Ga2In3N4As [R3m], +2.25% uniaxial strain along [0001] by PET-OMAD-S (machine-learned potential) → cell volume per atom 16.1 Å³ per atom
ZnCd2Mg2S5 [Imm2] by DFT (PBEsol) → E_f -0.98 eV atom⁻¹
SrO2 [Cmcm] by r²SCAN0 → theoretical band-gap energy 5.45 eV
Si5CGe4 [I-4m2], +3.6% shear strain between [110] and [001] by r2SCAN meta-GGA (remark: without LO-TO splitting) → highest Γ-point phonon frequency 560 1/cm
NiPd2 [I4/mmm], +3% uniaxial strain along [001], other dimensions held by SevenNet-l3i5 (machine-learned potential) (remark: doubtful: it relaxed to a cell whose proportions differ from the given one's by over 8%; without LO-TO splitting) → highest Γ-point phonon frequency 230 1/cm
Al2NiTi [Cmcm] by DFT-LDA (remark: doubtful: the average over energy may be far from the value at the Fermi level itself, and can even change the other way) → DOS within ~0.2 eV of EF 0.553 states/eV per atom
Fe2SrSiP [I4mm] by RPA@r²SCAN → E_f -0.52 eV atom⁻¹
PbIn2CdO6 [R3] by r2SCAN meta-GGA → harmonic average of the effective mass of holes over crystal directions 2.391 mₑ
Ag2CdGeS3Se [Cm] by HSE06 hybrid DFT → theoretical band-gap energy 1.42 eV
CdHg3S3Te [Pmn21] by DFT-LDA → cell volume per atom 26.7 Å³ per atom
GaInTe2 [P3m1], +1.2% biaxial strain in the (0001) plane by HSE06+D3(BJ) → theoretical minimum vertical band gap 0.634 eV, elastic strain energy 2.280 meV atom⁻¹, average in-plane stress (tensile positive) 0.963 GPa
Zn4CdSeTe4 [R3m], -1.2% biaxial strain in the (10-10) plane by r2SCAN meta-GGA (remark: without LO-TO splitting) → highest Γ-point phonon frequency 225 1/cm